Computed values

HSE06 run on Ba4BiAsO8 (space group Cmmm), -0.75% uniaxial strain along [100] finished: lattice constant a = 5.799 Å, b-axis length = 13.50 Å, c-axis length = 5.930 Å, density ρ = 6.876 g/cc, mean distance to the closest neighbouring atom = 2.187 Å, shortest center-to-vertex distance in the Bi coordination polyhedron = 2.300 Å